Task: estimate the HSE06 ΔSCF on r2SCAN geometries result for an O atom (neighbours Ga at 1.86 Å (which has 4 O), Zn at 2.05 Å (4 O), In at 2.18 Å (6 O), In at 2.36 Å (6 O); 2.58 Å from the defect) at an O vacancy (charge 0; the missing O was bonded to 1 In, 2 Ga and 1 Zn; nearest metals In at 1.2 Å, Ga at 1.7 Å, Ga at 2.3 Å, Zn at 2.6 Å and In at 3.6 Å) in InGaZnO₄ (amorphous, quench rate = 270 K/ps) (remark: not checked against measurements; a learned potential made the glass).
Answer: ΔBE(O 1s) relative to the O mean in the defect-free film 0.48 eV